Calculated properties

Formula & Space group & Case & Functional & Remark & Result \\
\hline
Hf4 Se9 Sn1 Te1 & Cm & Sn_Hf^{0} defect (site 1 of 4), 30-atom cell, from the pure elements & r2SCAN+D3(BJ) & - & formation enthalpy 3.69 eV \\
Co1 Cu1 Pd1 Pt1 & P4mm & Ga_Cu defect, 1 in 8 & r2SCAN meta-GGA & - & substitution energy -1.42 eV \\
D024 TiPt3 & P6_3/mmc & - & DFT-LDA & - & D(E) averaged from about 0.4 eV below to about 0.4 eV above EF 0.598 states/eV per atom \\
Mg2 Pt1 Sr1 & R3m & - & HSE06 hybrid DFT & doubtful: it includes the strain energy of another functional's geometry & formation energy -0.56 eV per atom \\
MgPSe3 & R-3 & sheet, 1 layer & rVV10 & - & cleavage energy Ecl 0.32 J m-2 \\
AuAlSe2 & C2/m & - & DFT (PBEsol) & - & bulk modulus 67 GPa \\
Co1 Ir3 Si2 & Pmc2_1 & Co_Ir^{0} defect (next to 8 Ir and 5 Si), 24-atom cell & DFT-LDA & - & D(E) averaged from about 0.4 eV below to about 0.4 eV above EF 0.786 states/eV per atom; spin polarization near the Fermi level -6.57 %; total magnetization of the cell 2.022 μ_B; largest single-site spin moment (m_max) 0.443 μ_B \\
Al2 In1 P1 Sb2(11-20) surface & P3m1 & 10.7 Å film & HISS & - & calculated minimum direct band gap 1.624 eV \\
Ag2 Al1 & P-62m & V_Al^{0} defect (site 2 of 2), 27-atom cell & DFT (PBEsol) & doubtful & D(E) averaged from about 0.4 eV below to about 0.4 eV above EF 0.217 states/eV per atom \\
Ge2 Ni2 Sr1(101) surface & I4/mmm & 15.3 Å film & r2SCAN+rVV10 & - & work function 4.42 eV \\
Pb7 Se8 Sn1 & P-1 & V_Se^{0} defect (site 2 of 4), 32-atom cell & HSE06 hybrid DFT & - & calculated widest band gap in the vicinity of the Fermi level 0.231 eV; calculated gap between the highest occupied and lowest unoccupied levels 0.231 eV \\
RbAlO2 & I-42d & (110) surface, 11.9 Å film & r2SCAN+D3(BJ)-ATM & - & calculated band-gap energy 3.60 eV \\
Cl1 I2 In1 Pb1 & Cmcm & 2D form, 3 layers & N12-SX & - & E_vac − E_CBM 2.73 eV \\
Ba1 Pt2 Zn2(100) surface & I4/mmm & 10.8 Å film & HSE06 hybrid DFT & - & work function 3.28 eV \\
Ba3Ge4 & Immm & (010) surface, 12.4 Å film & r2SCAN+SOC & - & D(E) averaged from about 0.2 eV below to about 0.2 eV above EF 0.446 states/eV per atom \\
Sc2ZrCo3 & P4/mmm & - & optPBE-vdW & - & cell volume per atom 15.7 A^3/atom \\